compound & space group & system & theory & remark & result \\
\hline
bare Mo(110) & - & ordered monolayer of the phosphonic acid C6H6F9O3P (R-PO(OH)2 → RPO3H* + ½ H2, R = 1H,1H,2H,2H-perfluorohexyl), 2.38 molecules per nm², 1 per cell & BEEF-vdW on rev-vdW-DF2 geometries & this kind of calculation missed its lab check; such changes were mostly too negative & work function shift ΔΦ on coating 0.10 eV \\
gaseous RuF3(NH2) & - & name: amidotrifluororuthenium & ωB97X-D3(BJ) & a ground state's spin is unsure & Ru Hirshfeld charge 0.87 e; minimum Hirshfeld charge on a single F atom -0.33 e; most positive stockholder (Hirshfeld) charge of any F atom -0.28 e; total Hirshfeld charge of the coordinated NH2 group 0.01 e; spin population (Hirshfeld) of the ruthenium atom 2.95; lowest Hirshfeld atomic spin density among the F atoms 0.15 \\
gas-phase reaction Mg(OSiMe3)2 → Mg(OSiMe3) + OSiMe3 & - & - & r2SCAN-D4//PBE0-D3(BJ) & not checked against measurements & bond dissociation enthalpy (BDE) at 298 K 451.8 kJ mol⁻¹ \\
α-quartz SiO2 & P3221 & Al on Si's site next to C on Si's site, charge +1, spin 1, about C1 symmetry, nucleus: Si with 4 O at 1.60 to 1.66 Å, 1.66 Å from the atom with the most spin & r2SCAN on HSE06 geometries & the isotropic part lacks core polarization & A$_{iso}$(²⁹Si) 19.9 MHz; axial spin-dipolar term b of the ²⁹Si A-tensor (A∥ = a$_{iso}$ + 2b) -0.31 MHz \\
gas-phase dissociative electron attachment e⁻ + AsH2(OSiMe3) → AsH(OSiMe3)⁻ + H & - & - & ωB97M-V//ωB97X-D3(BJ) & not checked against measurements & E$_{th}$ (thermochemical, 0 K) 1.75 eV \\
InCl$_{2}$(NH$_{3}$)⁺ + Cl + 2e⁻ channel in electron ionization of gaseous InCl$_{3}$(NH$_{3}$) & - & - & CCSD(T)//ωB97X-D3(BJ) & not checked against measurements & E$_{th}$ (thermochemical, 0 K) 11.01 eV \\
Mo/o-Hf$_{0.5}$Zr$_{0.5}$O$_{2}$/Mo stack in short circuit ((001)-oriented Pca2_1 film, (110)-oriented metal) & - & t = 8 cation layers, ordered alloy, ε$_{xx}$ = ε$_{yy}$ = -2%, bcc Mo strained to film, monodomain, abrupt interfaces, P = 0 for cubic fluorite & TASK on r2SCAN+rVV10 geometries & the same calculation in HSE06 missed its lab check & φ$_{Bn}$ at the interface where P points from the electrode into the film 2.23 eV; E$_{C}$ − E$_{F}$ at the interface that the polarisation points towards 2.33 eV; hole barrier height for polarization directed away from the interface 3.09 eV; Φ$_{p}$ (P pointing toward the interface) 3.00 eV \\
Zr-doped wurtzite AlN with Zr on 6.25% of cation sites and charge-compensating vacancies on 2.08% of cation sites & - & (0001) film, in-plane biaxial strain -2%, a single quasi-random Al$_{44}$Zr$_{3}$N$_{48}$ configuration & LDA & the same calculation in r2SCAN+rVV10 missed its lab check & k$_{t}$^2 11.3 % \\
excess Ru atom in non-crystalline Cu$_{50}$Zr$_{50}$ & - & initially placed in the largest voids and relaxed, averaged over sites & r²SCAN & this method missed its lab check; a learned potential made the glass; some hops end in hardly any well; single hops understate the barrier to diffusion & activation energy of the lowest-barrier elementary jump 0.63 eV \\
AlCl overlayer on W(110) & - & in-plane cell area 1.14 nm² & rev-vdW-DF2 & not checked against measurements; lies above a mixture of thinner and denser layers in rev-vdW-DF2 & mean adsorption energy per adsorbate at 3.5 per nm² (negative values mean binding) -2.99 eV; mean adsorption energy per adsorbate at 5.3 per nm² (negative values mean binding) -3.03 eV; mean adsorption energy per adsorbate at 11.4 per nm² (negative values mean binding) -2.74 eV \\
a-InGaZnO$_{4}$ (cooling rate 3 K/ps) & - & In atom (bonded to 5 O; 3.83 Å from the defect) at an O vacancy (charge +2; the missing O was bonded to 3 In; nearest metals In at 2.3 Å, In at 2.6 Å, In at 2.7 Å, Ga at 2.8 Å and Ga at 3.1 Å) & LAK on r2SCAN geometries & such values missed their lab check, which had only other elements; a learned potential made the glass & ¹¹⁵In C_Q 310 MHz \\
monoclinic ZrO2 & P21/c & interstitial Cr, in the growth that favours it most, with chemical potentials relative to the elements of 0 eV for Cr & r2SCAN with HSE06 band edges & a lower state may be missing; not checked against measurements & E$_{form}$ at the VBM (q = +2) -4.58 eV; E$_{form}$ at the VBM (q = +1) -1.04 eV; E$_{form}$ at the VBM (q = 0) 3.60 eV; E$_{form}$ at the VBM (q = -1) 8.44 eV; E$_{form}$ at the VBM (q = -2) 13.78 eV; defect formation energy at mid-gap 0.63 eV \\
CH$_{3}$NHCHCH$_{2}$* on Ru(0001) & - & - & detailed balance with unit sticking on RPBE//rev-vdW-DF2 & the same calculation in rev-vdW-DF2 missed its lab check on binding energies & base-10 logarithm of the desorption rate constant in s⁻¹ at 200 °C 11.3; base-10 logarithm of the desorption rate constant in s⁻¹ at 300 °C 12.6; base-10 logarithm of the desorption rate constant in s⁻¹ at 400 °C 13.4 \\
one nitrogen atom introduced into the amorphous Ti$_{37}$Al$_{27}$C$_{36}$ structure & - & in one cell, at the most stable site, with nearby atoms Al 1.95, Ti 2.04, Ti 2.07, Ti 2.16, Ti 2.23, Ti 2.50 Å away, without zero-point energy & RPBE on rescaled r2SCAN geometries & not checked against measurements; the glass itself settled at a site, which makes this unsure; a learned potential made the glass & solution energy per atom at the most stable site relative to N$_{2}$ gas -1.81 eV \\
w-AlN & - & germanium dopant on an aluminum site, +1 charge state, 1 × 10²⁰ defects per cm³, excluding scattering by free carriers, isotropic average & r2SCAN + T-matrix and Boltzmann transport & this method missed its lab check on dopants that give free carriers; the defect's scattering is probably a little low & lattice thermal conductivity reduction at 300 K 45 %; added lattice thermal resistivity Δ(1/κ$_{L}$) at 300 K 2.4 m K/kW \\
4% biaxially tensile-strained free-standing ML 2H-WS$_{2}$ containing one C_S defect & - & - & r2SCAN+rVV10 & not checked against measurements & formation energy when neutral (from graphite and α-S) 3.77 eV \\
tetragonal (P42/nmc) ZrO$_{2}$ co-doped with 6.25 at.% Al and 6.25 at.% Ta (cation basis) & - & coherent with the (001) plane of the polar phase at +2% biaxial strain, in its own most stable orientation, one SQS supercell (Zr$_{28}$Al$_{2}$Ta$_{2}$O$_{64}$) & r2SCAN+rVV10 & not checked against measurements; the tetragonal cell is distorted, and is tetragonal only on average & smallest pseudocubic lattice constant 5.028 Å; intermediate edge length of the pseudocubic cell 5.120 Å; longest pseudocubic lattice parameter 5.378 Å \\
(2×1)-reconstructed Si$_{0.5}$Ge$_{0.5}$(100) with each dimer atom capped by a single H & - & O atom (in C3H7O; bonded to C, and to Si of the surface) of reacted acetone (turned into C3H7O (with H from the slab, on Si)), at a coverage of 0.82/nm² & HSE06 ΔSCF on r2SCAN+rVV10 geometries & not checked against measurements; one random arrangement of the alloy; other products may be lower & core-level O 1s binding-energy shift (relative to O bonded to C in gaseous acetone) -1.77 eV \\
slab model of the orthorhombic Pca21 Hf$_{0.5}$Zr$_{0.5}$O$_{2}$ (101) surface (free-standing, 8 cation layers) & - & polar axis c, Hf and Zr in alternate planes, with 1 × (O replaced by N on the positive face and H⁺ added on the negative face) per 37 Å² cell & r2SCAN+rVV10 & not checked against measurements; sensitive to the arrangement of H; the k-mesh can miss a band edge & ionization energy (IE) of the surface toward which the polarization points 6.13 eV; E$_{vac}$ − E$_{VBM}$ at the negative polar surface 5.75 eV; P+ surface electron affinity 2.11 eV; E$_{ea}$ (negatively polarised face) 1.73 eV; calculated band gap (counting any surface states) 4.03 eV \\
the gas-phase dissociative ionization e⁻ + GeCl2(NEt2) → GeCl2⁺ + NEt2 + 2 e⁻ & - & - & r2SCAN-D4//ωB97X-D3(BJ) & not checked against measurements & E$_{th}$ (thermochemical, 0 K) 11.22 eV \\
In in place of one Rh atom 2.2 Å below the stepped Rh(211) surface & - & - & rev-vdW-DF2 & this method missed its lab check on pure metals & substitution energy E$_{sub}$ with InH$_{3}$ gas minus 3/2 H$_{2}$ as the In reservoir and solid Rh as the Rh reservoir -2.51 eV; E$_{seg}$ (vs. equivalent site 4.5 Å deep, negative when this site is preferred) -0.37 eV \\
180° domain wall on the (11-20) plane in wurtzite Ga$_{0.817}$Sc$_{0.183}$N & - & inversion domain boundary of armchair type, one random atomic arrangement on 240 sites, no configurational averaging & PBEsol on r2SCAN+rVV10 geometries & not checked against measurements & areal energy density of the domain wall 290 mJ/m²; mean barrier for uniform one-step translation of the domain wall without kinks or nuclei 238 mJ/m² \\
transition state in the aqueous oxidation of the Si-Ge bond of SiH3-GeH3 (a cluster model of SiGe) by peracetic acid & - & 3 further explicit waters, etchant at 1 mol/L, one-step oxidation; at this point: Si-O forms, Ge-O forms, Si-Ge breaks, O-O breaks and H transfer & B3LYP-D4/C-PCM & - & Si–Ge_LG distance (LG: leaving group) 2.492 Å; modulus of the imaginary frequency ω$_{i}$ 510 cm-1; incipient Si–O bond length 1.849 Å; angle between the forming bond and the leaving-group bond 73 deg \\
dissociation of rearranged CHFBr$_{2}$⁺ into CHBr$_{2}$⁺ and F in the gas phase & - & - & ωB97M-V//ωB97X-D3(BJ) & not checked against measurements & reaction energy for dissociation at 0 K 2.38 eV \\